{"formula": "Ga3PAsSb", "sg": "Cm", "case": "(010) surface, 8.2 Å film", "xc": "r²SCAN+D3(BJ)", "CBM depth below vacuum [eV]": 3.91}
{"formula": "Mg1 O6 Zn5", "sg": "P3m1", "case": "neutral O vacancy (site 4 of 6), 36 atoms per supercell, pure elements as reference", "xc": "DFT (PBEsol)", "E_f [eV]": 3.81}
{"formula": "NbW2SnS8", "sg": "P-6m2", "case": "neutral S vacancy (site 4 of 4), 36-atom cell", "xc": "rev-vdW-DF2", "remark": "doubtful: the cells may differ in a second way, such as a distortion that only some of them made, so their differences needn't come from the stated change", "density of states within about 0.4 eV of the Fermi energy [states/eV per atom]": 0.241}
{"formula": "Cu3Al", "sg": "Pmmn", "case": "(100) surface, 4.2 Å film", "xc": "DFT (PBEsol)", "E_vac − EF [eV]": 4.71}
{"formula": "ordered Sn0.5Ge0.5Se", "sg": "Pmc2_1", "case": "2D slab, 2-layer", "xc": "rev-vdW-DF2", "cleaving energy [J m-2]": 0.54}
{"formula": "Sc3BiS2Se2Te2", "case": "sheet", "xc": "HSE06 hybrid DFT", "computed VBM–CBM gap [eV]": 1.26}
{"formula": "Al5P4As", "sg": "R3m", "case": "(11-20) surface, 7.8 Å film", "xc": "DFT-LDA", "mean NN distance [angstrom]": 2.333, "film thickness t from the outermost nuclear positions [angstrom]": 6.551, "shortest nearest-neighbor distance [angstrom]": 2.312}
{"formula": "ordered TiGa0.5Al0.5", "sg": "Pmmm", "case": "(1 1 0) facet, d_slab = 9.3 Å", "xc": "WC", "remark": "doubtful: it includes the strain energy of another functional's geometry", "surface energy σ [J m-2]": 1.81}